Simulation summary

[r2SCAN ΔSCF on r2SCAN+rVV10 geometries] Ru(0001) surface with a 1/4 ML p(2×2) oxygen adlayer in hcp hollow sites, surface Ru atom (bonded to H, O and 9 Ru; 1.1 Å below the adsorbate-free surface's top heavy atom) beside the adsorbed product of the step NH3 → NH2* + H* (NH3 dissociates at a bond to H), θ = 0.99 nm⁻² (remark: the product may have lower forms): Fermi-referenced Ru 3d5/2 XPS binding energy calibrated to a single measured peak = 280.08 eV, Ru 3d5/2 core-level shift with respect to the substrate line = 0.08 eV, Ru 3d5/2 XPS shift due to initial-state effects, measured from the substrate's own peak = 0.16 eV, relaxation contribution to the Ru 3d5/2 chemical shift with respect to the substrate peak = -0.08 eV